Simulation summary

| Crystal | System | Method | Remark | Solute segregation energy from its most stable site in bulk Rh to the most favourable segregation site (negative for exothermic segregation) [eV] |
|---|---|---|---|---|
| Cu at the Σ5 (210)[001] symmetric tilt grain boundary in fcc Rh | 1.24 solute atoms per nm² | DFT-PBEsol | the same calculation in r2SCAN missed its lab check | -0.27 |